Computed values

| Formula | Symmetry | System | Theory | Remark | Surface energy [J m-2] |
|---|---|---|---|---|---|
| rock-salt LaSe | Fm-3m | (001) surface, 15.3 Å film | BLYP | doubtful: it includes the strain energy of another functional's geometry | 0.34 |
| trigonal InAlBAs3(11-20) surface | P3m1 | d_slab = 7.9 Å | WC | doubtful: it includes the strain energy of another functional's geometry | 0.44 |